Simulation summary

Q: What does LAK on r2SCAN geometries give for an O atom (bonded to 2 Ga and 2 Zn at 1.86 to 2.16 Å) in amorphous Ga-Zn oxide (Ga:Zn = 2:1) (defect-free, quenched sample 3) (remark: such values missed their lab check; a learned potential made the glass)?
A: The ¹⁷O C_Q is 2.83 MHz.